Computed values

Compound & Space group & Method & Remark & Density of states N(E) averaged over approximately EF ± 0.2 eV [states/eV per atom] \\
\hline
SrNiAuZn2 & No. 63 & vdW-DF3-opt1 & doubtful & 0.524 \\